Calculated properties

Formula, Symmetry, System, Functional, Remark, Result
Ti-Cu-Al compound TiCu₂Al, Fm-3m, "Na incorporated on the Cu sublattice (Na_Cu), site fraction 1/16", HSE06, -, density of states within about 0.4 eV of the Fermi level 0.331 states/eV per atom
calcium bismuth oxide (Ca₅Bi₃O₁₂), P-62m, "neutral Ca vacancy (V_Ca) (7-fold site), simulation box of 40 atoms", LDA, -, density of states within about 0.4 eV of the Fermi level 0.038 states/eV per atom
UFe8Al4, C2/m, "neutral Fe vacancy (site 1 of 2), 26-atom cell", r2SCAN, doubtful, density of states within about 0.4 eV of the Fermi level 0.739 states/eV per atom; spin polarisation near the Fermi level -36.10 %; net spin moment of the cell 26.77 μB; largest spin moment on one atom 2.550 μB
CoSn2, I4/mcm, "Mn substituting for Co, 1 in 8", r2SCAN, doubtful, density of states within about 0.4 eV of the Fermi level 0.435 states/eV per atom; spin polarisation near the Fermi level -5.44 %; net spin moment of the cell 2.795 μB; largest spin moment on one atom 3.478 μB